First-principles data

When a Te-on-Ge substitution in B20 RuGe (P2$_{1}$3, No. 198) (1/16 substitution) is calculated with DFT-PBEsol (remark: doubtful: the moment doesn't fit the electron count, so bands are partly filled on this k-mesh), the net spin magnetization integrated over the cell is 1.294 μB and the maximum site-projected spin moment is 0.123 μB.

We ran rSCAN on a Pd-on-Ge substitution in orthorhombic MgGeN$_{2}$ (Pna2$_{1}$, No. 33) (1/8 substitution) and found that its net spin magnetization integrated over the cell is 2 μB and its maximum site-projected spin moment is 0.800 μB.

We ran DFT-PBEsol on H substituting for O (site 2 of 4) in Ba2Sc2O5 (C2/c) (1 in 20) (remark: doubtful: two programs disagree under PBEsol) and found that its net spin magnetization integrated over the cell is 1 μB.

When an As-on-Te substitution in ordered InTe$_{0.5}$Se$_{0.5}$ (P-6m2, No. 187) (dopant: As, 25%) is calculated with r²SCAN+D3(BJ) (remark: doubtful), the net spin magnetization integrated over the cell is 0.143 μB and the maximum site-projected spin moment is 0.049 μB.

We ran mTASK on a neutral As vacancy defect in CsRb$_{2}$Ag$_{3}$As$_{2}$ (R-3m, No. 166) (32-atom host supercell) (remark: doubtful) and found that its net spin magnetization integrated over the cell is 1 μB.

We ran DFT-r2SCAN on a Ru-on-Mg substitution in MgB$_{4}$ (Pnma, No. 62) (1/8 substitution) (remark: doubtful: the moment doesn't fit the electron count, so bands are partly filled on this k-mesh) and found that its net spin magnetization integrated over the cell is 0.889 μB and its maximum site-projected spin moment is 0.619 μB.

When an Au-on-Si substitution in beta-Si$_{3}$N$_{4}$ (P6$_{3}$/m, No. 176) (1/18 substitution) is calculated with r²SCAN+rVV10, the net spin magnetization integrated over the cell is 1 μB and the maximum site-projected spin moment is 0.242 μB.

We ran r²SCAN+rVV10 on an In-on-Pb substitution in CsNaPbF$_{6}$ (P312, No. 149) (dopant: In, 16.7%) and found that its net spin magnetization integrated over the cell is 1 μB and its maximum site-projected spin moment is 0.155 μB.

We ran rVV10 on a neutral native Cl interstitial in La$_{2}$H$_{2}$Cl$_{3}$I (P3m1, No. 156) (32-atom host supercell) and found that its net spin magnetization integrated over the cell is 1 μB and its maximum site-projected spin moment is 0.369 μB.

We ran DFT-PBEsol on a neutral F vacancy (site 2 of 3) in Sc2InF7 (Cmmm) (30-atom cell) and found that its net spin magnetization integrated over the cell is 1 μB and its maximum site-projected spin moment is 0.097 μB.

We ran PBEsol+D3 on a Bi-on-Se substitution in MgCd$_{3}$Se$_{2}$Te$_{2}$ (Amm2, No. 38) (1/8 substitution) and found that its net spin magnetization integrated over the cell is 1 μB and its maximum site-projected spin moment is 0.441 μB.

When a neutral Al vacancy in In3AlN4 (Pmm2) (32-atom cell) is calculated with WC, the net spin magnetization integrated over the cell is 3 μB and the maximum site-projected spin moment is 0.637 μB.

We ran r²SCAN+rVV10 on Fe substituting for In in In2Si2O7 (Fd-3m) (1 in 8) and found that its net spin magnetization integrated over the cell is 5 μB and its maximum site-projected spin moment is 3.971 μB.

When a neutral I interstitial in Y6RuI10 (P-1) (34-atom cell) is calculated with DFT-r2SCAN (remark: doubtful: the cell isn't fully relaxed), the net spin magnetization integrated over the cell is 1 μB and the maximum site-projected spin moment is 0.205 μB.

We ran rVV10 on neutral H in an interstitial position in CoI$_{3}$ (C2/m, No. 12) (32-atom host supercell) and found that its net spin magnetization integrated over the cell is 1 μB and its maximum site-projected spin moment is 0.618 μB.

We ran DFT-PBEsol on a neutral Zn vacancy in rock-salt ZnO (Fm-3m) (32-atom cell) and found that its net spin magnetization integrated over the cell is 1.906 μB and its maximum site-projected spin moment is 0.114 μB.